Simulation summary

Bi₂Sb₄SeTe₈ [C2/m], two-dimensional (2D) nanosheet, layer number N = 1 / r2SCAN+D3(BJ) / cleavage energy 0.32 J/m²
Zn₂Cd₃MgS₆, (10-10)-oriented film, thickness ≈ 12 Å, indexed as {11-20} in the underlying hexagonal cell / DFT (r2SCAN) / ionization potential 6.45 eV
Rh3Co7 [Amm2] / PBEsol+DMFT / largest lasting moment of a d shell in the paramagnet 0.833 μB / largest instantaneous moment of a d shell 1.660 μB / mass enhancement of the quasiparticles 2.048
CaRh2Ge2 [I4/mmm], Na substituting for Ca, 1 in 5 / hybrid DFT (HSE06) / density of states within about 0.4 eV of the Fermi level 0.243 states/eV per atom
Ge₃SiC [Cm] / MACE-MPA-0 (machine-learned potential) / lowest optical phonon at the zone centre (negative if imaginary) 83.60 cm⁻¹
TiCuAg₂S₄ [I-42m] / DFT (LDA) / density of states within about 0.4 eV of the Fermi level 0.542 states/eV per atom
Mg3Ir2CdSi2 [Cm] / vdW-DF2 / density of states within about 0.4 eV of the Fermi level 0.226 states/eV per atom
Mg2Pt9Sn [P4/mmm], neutral Pt vacancy (site 3 of 4), 24-atom cell, from the pure elements / PET-MAD-S 1.6 (machine-learned potential) / defect formation energy 1.70 eV
Au4Al [Cmmm], (010) surface, 9.7 Å film / DFT-PBEsol / density of states within about 0.2 eV of the Fermi level 0.337 states/eV per atom
SnZnTl₂Se₄ [I-42m], (100) surface plane, t_film = 8.0 Å / DFT-PBEsol / theoretical band gap 0.92 eV
ordered InP₀.₅Sb₀.₅ [P3m1], S-for-P substitution, 1 in every 9 substituted / DFT (r2SCAN) / lattice constant a 4.425 Å / lattice constant c 7.218 Å / mean distance from the doped site to its 4 nearest neighbours 2.717 Å / change in volume per atom 0.983 %
Mn3Se4Te2 [P3m1], neutral Te-on-Se antisite (site 1 of 4), 36-atom cell / rMS-RPBEl / density of states within about 0.4 eV of the Fermi level 0.361 states/eV per atom / spin polarisation near the Fermi level 66.22 % / net spin moment of the cell 36.67 μB / largest spin moment on one atom 3.459 μB
La₄SbN₂ [P2₁/m], neutral Sb-site vacancy, 28-atom supercell, referenced to the pure elements / DFT (r2SCAN) / defect formation energy 3.71 eV
ordered In₀.₅Al₀.₅P₀.₅As₀.₅ [Pmm2] / hybrid DFT (HSE06) / theoretical widest gap near the Fermi level 1.865 eV / theoretical gap between filled and empty levels 1.865 eV
Hf4AuC2P [P-6m2] / DFT (r2SCAN) / energy of formation -1.04 eV per atom
ordered PtSSe₀.₅Te₀.₅ [Cm], neutral Se-site vacancy (site 1 of 2), 36-atom supercell, referenced to the pure elements / vdW-DF2 (remark: doubtful: it includes the strain energy of another functional's geometry) / defect formation energy 0.71 eV
Cd4Zn3SeS6 [C2], far pair / optB88-vdW / theoretical widest gap near the Fermi level 1.087 eV / theoretical gap between filled and empty levels 1.087 eV
Ca2NiWO6 [P21/c], Mn substituting for Ni, 1 in 4 / DFT (r2SCAN) / substitution energy -1.56 eV
Al₂Pt₂Ba [Cmme], Hg-for-Al substitution (4-fold site), 1 in every 12 substituted / DFT (r2SCAN) / density of states within about 0.4 eV of the Fermi level 0.497 states/eV per atom
scheelite-type USiO₄ / PBEsol+U / largest spin moment on one atom 2.054 μB
Bi₂MgO₆ [P4₂/mnm], Pb-for-Bi substitution, 25% Pb-doped / DFT (r2SCAN) / lattice constant a 4.864 Å / lattice constant c 9.802 Å / mean distance from the doped site to its 6 nearest neighbours 2.165 Å / change in volume per atom 1.324 %
Bi2SbTe [R-3m] / HISS / density of states within about 0.2 eV of the Fermi level 0.568 states/eV per atom / mean Fermi velocity 11.12 10⁵ m/s
RuY₂F₂ [I4/mmm] / DFT-PBEsol / bulk modulus 119 GPa
ordered In₀.₄Ga₀.₂Al₀.₄As [Imm2], (010) surface plane, t_film = 4.1 Å / hybrid DFT (HSE06) / ionization potential 5.67 eV